PBEsol predicts that a Sr-for-La substitution in tetragonal LaVO4 in No. 141 (substitution level 1/6) has an energy of substitution of 4.2 eV.
r2SCAN predicts that Nb substituting for V (site 2 of 3) in V5Pd in C2/m (1 in 20) has an energy of substitution of 0.3 eV.
PBEsol gives a Te-for-S substitution (site 2 of 3) in alpha′-Ga2S3 in No. 9 (substitution level 1/18) an energy of substitution of 0.9 eV.
r2SCAN predicts that Ag substituting for Rh in V3RhAu in I4mm (1 in 5) has an energy of substitution of 1.3 eV.
optB88-vdW gives a Ti-for-Cr substitution in hexagonal Cr2N (substitution level 1/18) (remark: doubtful: it includes the strain energy of another functional's geometry) an energy of substitution of -1.6 eV.
N12 predicts that a Rb-for-K substitution in KHgC2N2I in No. 63 (substitution level 1/6) (remark: doubtful: it includes the strain energy of another functional's geometry) has an energy of substitution of -0.1 eV.
PBEsol predicts that a Ti-for-Hf substitution in HfMoFe4 in No. 216 (substitution level 1/4) has an energy of substitution of -0.1 eV.
HSE06 predicts that an Al-for-Li substitution (site 1 of 3) in Li7TaO6 in No. 146 (substitution level 1/14) (remark: doubtful: it includes the strain energy of another functional's geometry) has an energy of substitution of 3.5 eV.
r2SCAN+rVV10 predicts that a Mn-for-Al substitution (6-fold site) in delta-Al3Ni2 (substitution level 1/18) has an energy of substitution of 1.2 eV.
HSE06+D3(BJ) gives a Sn-for-Sb substitution in SbSeCl in No. 166 (substitution level 1/8) (remark: doubtful: it includes the strain energy of another functional's geometry) an energy of substitution of -0.2 eV.
r2SCAN predicts that a Zn-for-Fe substitution (site 4 of 4) in Fe4Co5Ni7 in No. 10 (substitution level 1/8) has an energy of substitution of 0.4 eV.
r2SCAN predicts that an In-for-Al substitution in UAl3 in No. 221 (substitution level 1/24) (remark: not the ground state; doubtful: it includes the strain energy of another functional's geometry) has an energy of substitution of 0.2 eV.